Calculated properties

Task: estimate the PET-OMat-S (machine-learned potential) result for TiPdNiGa in F-43m, #216.
Answer: shear modulus (Hill average) 22.46 GPa, Young's modulus (Hill average) 64.31 GPa, elastic constant C11 159.3 GPa, elastic constant C12 154.7 GPa, elastic constant C44 64.33 GPa and Poisson's ratio (Hill average) 0.431

Task: estimate the MACE-MPA-0 (machine-learned potential) result for CuPTe3 in P4_2/mnm, #136.
Answer: shear modulus (Hill average) 8.36 GPa, Young's modulus (Hill average) 18.82 GPa, elastic constant C11 14.10 GPa, elastic constant C12 3.30 GPa, elastic constant C13 3.64 GPa and elastic constant C33 30.19 GPa

Task: estimate the SevenNet-l3i5 (machine-learned potential) result for Mg2Hg2S3Te in Pmmm.
Answer: shear modulus (Hill average) 14.87 GPa, Young's modulus (Hill average) 41.31 GPa, Poisson's ratio (Hill average) 0.389, longitudinal speed of sound in a polycrystal 3.623 km/s, transverse speed of sound in a polycrystal 1.544 km/s and elastic Debye temperature 184.3 K

Task: estimate the PET-MAD-S 1.6 (machine-learned potential) result for PbHgS2 in P4/mmm, #123.
Answer: shear modulus (Hill average) 24.61 GPa, Young's modulus (Hill average) 65.14 GPa, elastic constant C11 95.03 GPa, elastic constant C12 53.09 GPa, elastic constant C13 38.29 GPa and elastic constant C33 104.6 GPa